{"formula": "low-density a-InGaZnO4 model with ρ = 4.75 g·cm⁻³", "case": "In atom (with a share of the trapped electrons; neighbours O at 2.11 and 2.21 Å; nearest metal Zn at 2.66 Å; 2.28 Å from the defect) at an O vacancy holding one H (charge -1; as H on metal; the missing O was bonded to 2 In and 1 Zn; nearest metals Zn at 1.8 Å, In at 2.3 Å, In at 2.3 Å, Ga at 3.2 Å and Ga at 3.7 Å)", "xc": "HSE06 on r2SCAN geometries", "remark": "such values missed their lab check, which had only other elements; a learned potential made the glass; metals trap two of the electrons, and in HSE06 such forms are almost never as stable as charge +1", "¹¹⁵In quadrupolar coupling constant C_Q [MHz]": 419, "electric field gradient asymmetry parameter": 0.59}